Computed values

Cu2AlBSe4 in I-4 by DFT (r2SCAN) → r2SCAN electronic dielectric constant 7.82
yttrium scandate in Pnma by DFT (r2SCAN) → r2SCAN electronic dielectric constant 4.35
lanthanum copper oxyselenide in P4/nmm by DFT (r2SCAN) → r2SCAN electronic dielectric constant 7.14
BaCa2O3 in P-3m1 by DFT (r2SCAN) → r2SCAN electronic dielectric constant 3.77
RaCa2O3 in P-3m1 by DFT (r2SCAN) → r2SCAN electronic dielectric constant 3.84